Simulation summary

Hg2Tl6Sb (#189) was studied in r²SCAN, where its nearest neighbours (Hg–Tl) equals 3.16 Å and its nearest neighbours (Tl–Sb) equals 3.16 Å.

C2H3N (#14) was studied in r²SCAN+rVV10, where its electron density of states mass equals 2.4 m_e, its effective density of conduction states at 300 K equals 9.5e+19 per cm³, its distance to the next conduction band equals 0.13 eV, its hole mass equals 6.6 m_e, its hole density of states mass equals 17 m_e and its effective density of valence states at 300 K equals 1.7e+21 per cm³.

Sr2Cr2O7 (#12) was studied in r²SCAN+U, where its electron mass (at 36° from the normal to the ab plane) equals 4.0 m_e, its electron mass (along b) equals 5.6 m_e and its electron mass (at 36° from a) equals 18 m_e.

Within r²SCAN, BaZnGa (Cmce) is found to have a nearest neighbours (Zn–Ga) of 2.53 Å and a nearest neighbours (Ba–Ga) of 3.59 Å.

LaPaN2Se (#107) was studied in r²SCAN, where its volume equals 19.6 Å³/atom.

Fr2HfSe3 (#63) was studied in r²SCAN+rVV10, where its electrons per atom (filled shells, Hf 5d) equals 2.7, its electrons per atom (filled shells, Se 4p) equals 4.9 and its band centre from the valence band top (filled shells, Se 4p) equals -1.63 eV.

Within r²SCAN+rVV10, Sn3TeSeS (#11) is found to have a bulk modulus of 29 GPa.

MgCdSnF6 (#149) was studied in r²SCAN, where its volume equals 14.8 Å³/atom.

Within r²SCAN+rVV10, BiSb (R3m) is found to have a nearest neighbours (Bi–Sb) of 3.00 Å.

Within GW (G0W0 from r²SCAN), Cu3PO4 (P-3m1) is found to have a theoretical least direct gap of 2.13 eV, a quasiparticle weight at valence top of 0.65, a quasiparticle weight at conduction bottom of 0.71, a theoretical band gap with spin-orbit coupling of 1.85 eV and a theoretical least direct gap with spin-orbit coupling of 2.09 eV.

Within r²SCAN, K2Li3F5 (#38) is found to have a mean electron effective mass of 0.75 m_e.

Within r²SCAN, YHfNi2Al4 (#38) is found to have an interband ε2 (3 eV) of 12 and an interband ε2 (5 eV) of 10.